Simulation summary

According to AM05, ZnTe [No. 181] has a hole eff. mass (directional harmonic avg.) of 0.102 m0. In experiments on ZnTe (F-43m), the hole mass is 0.6 m_e (300 K).
At the r2SCAN level, LaSeH [No. 187] shows a hole eff. mass (directional harmonic avg.) of 0.431 m0 and a median optical transition energy E_med of 5.577 eV.